At the r2SCAN+rVV10 level, the etch step (*O)2SiF2 + COF2(g) → (*O)SiF3 + *OCOF (COF2 breaking the Si-O back bond) on F-terminated α-quartz SiO2(0001) (9.7 F/nm²) (1.44 nm² supercell) shows a length of the new Si-F bond in the product of 1.57 Å and a length of the new O-C bond in the product of 1.34 Å.